- L10 CuNi, superlattice with 1/1 periodicity: PBE theoretical E$_{gap}$ 0.00 eV
- Ni$_{6}$GaGe in P4/mmm, #123, superlattice with 2/2 periodicity: PBE theoretical E$_{gap}$ 0.00 eV
- BaPtAl in P$\bar{6}$m2, #187: PBEsol E$_{form}$ -0.67 eV per atom
- BaSrTiSnO$_{6}$ in P4/mmm, #123, superlattice with 2/2 periodicity: rigid-ion Morse (force field) volume per atom 13.1 Å³/atom
- Sc2AlGaN4 in P4/mmm, 1 + 1 superlattice: vdW-DF-cx (remark: doubtful: the gap is so narrow that the bands may be inverted) effective mass of electrons 0.29 mₑ
- Na$_{2}$BiSbS$_{3}$Te in Cm, #8, superlattice with 3/3 periodicity: PBE effective mass of electrons 0.22 mₑ
- ZrTiBr$_{2}$, sheet, bilayer, 180° twist, Br on top of Ti: LDA mean density of states in a window of roughly ±0.2 eV centred on E$_{F}$ 0.605 states/eV per atom, bilayer E$_{bind}$ per unit area 0.173 J/m²
- Al$_{2}$SeS, sheet, bilayer, 180° twist, Se on top of S: LDA electron affinity 4.10 eV